DFT results

Calculations on Cd₄Se₃Te (space group #6) with DFT-HSE06 yield a lattice constant a of 7.214 Å, a unit-cell parameter b of 4.424 Å, a c-axis lattice parameter of 7.651 Å, a D_calc of 5.537 g/cm3, a nearest-neighbor distance averaged over all atoms of 2.680 Å and a β (conventional cell) of 90.02 °.